- a free-standing (001) film of 12 cation layers cut from polar orthorhombic (Pca21) Hf0.5Zr0.5O2, polar axis c, Hf and Zr in alternate planes, 1×2 cell, with 1 × (O²⁻ added on the positive face and O²⁻ taken off on the negative face) per 53 Å² cell: r2SCAN+rVV10 (remark: not checked against measurements) mean bond length of O bound to 2 cations (at the polarization's positive face) 1.98 Å, mean Bader charge of O bound to 2 cations (at the polarization's positive face) -1.27 e, mean bond length of O bound to 4 cations (at the polarization's positive face) 2.24 Å, mean Bader charge of O bound to 4 cations (at the polarization's positive face) -1.38 e